DFT results

Crystal & Space group & System & Functional & Result \\
\hline
MoHfCN & #157 & - & HSE06 hybrid DFT & D(E) averaged from about 0.4 eV below to about 0.4 eV above E$_F$ 0.336 states/eV per atom \\
Al$_4$Ru$_2$Ti$_3$Sc$_3$ & #139 & +6.75% shear strain between [100] and [001] & rMS-RPBEl & D(E) averaged from about 0.4 eV below to about 0.4 eV above E$_F$ 0.732 states/eV per atom; energy difference ΔE with respect to the unstrained lattice 20.58 meV/atom; τ 5.955 GPa \\
LiSe$_8$ & #12 & - & BEEF-vdW & D(E) averaged from about 0.4 eV below to about 0.4 eV above E$_F$ 0.315 states/eV per atom \\
Ir$_2$NbTaLa & #22 & - & DFT (PBEsol) & D(E) averaged from about 0.4 eV below to about 0.4 eV above E$_F$ 0.647 states/eV per atom; highest phonon frequency at q = 0 for the cell used in the calculation 255.9 cm-1; energy of mixing ΔE$_{mix}$ (reference states: LaTa$_2$Ir$_2$ and LaNb$_2$Ir$_2$, both in space group I4/mmm) 1.052 meV/atom \\
TiTaN$_2$ & #150 & on the lattice of TaMoN2 & HSEsol+SOC & D(E) averaged from about 0.4 eV below to about 0.4 eV above E$_F$ 0.262 states/eV per atom \\
InP & #194 & - & DFT (PBEsol) & D(E) averaged from about 0.4 eV below to about 0.4 eV above E$_F$ 0.362 states/eV per atom; highest phonon frequency at q = 0 for the cell used in the calculation 252.7 cm-1 \\
Sc2BiSbSe2 & P4mm & - & r2SCAN meta-GGA & D(E) averaged from about 0.4 eV below to about 0.4 eV above E$_F$ 0.461 states/eV per atom; highest phonon frequency at q = 0 for the cell used in the calculation 234.4 cm-1; energy of mixing ΔE$_{mix}$ (reference states: ScSbSe and ScBiSe, both in space group P4/nmm) 2.630 meV/atom \\
BiRh$_4$Mn$_4$Sb$_3$ & #215 & - & PBEsol+SOC & D(E) averaged from about 0.4 eV below to about 0.4 eV above E$_F$ 0.643 states/eV per atom; largest local magnetic moment (spin contribution) 3.498 Bohr magnetons; maximum on-site orbital magnetic moment (absolute value) 0.043 Bohr magnetons \\
WLuO$_4$ & #13 & - & BEEF-vdW & D(E) averaged from about 0.4 eV below to about 0.4 eV above E$_F$ 0.470 states/eV per atom \\
Sc$_4$Gd & #139 & - & PBEsol+SOC & D(E) averaged from about 0.4 eV below to about 0.4 eV above E$_F$ 1.720 states/eV per atom; largest local magnetic moment (spin contribution) 6.869 Bohr magnetons; maximum on-site orbital magnetic moment (absolute value) 0.051 Bohr magnetons \\
MnNi5 & P2/m & - & r2SCAN meta-GGA & D(E) averaged from about 0.4 eV below to about 0.4 eV above E$_F$ 0.765 states/eV per atom; spin polarization near E$_F$ -55.42 %; largest local magnetic moment (spin contribution) 3.624 Bohr magnetons \\
BiSc$_6$As$_2$Se$_3$ & #12 & - & r2SCAN+SOC & D(E) averaged from about 0.4 eV below to about 0.4 eV above E$_F$ 0.451 states/eV per atom \\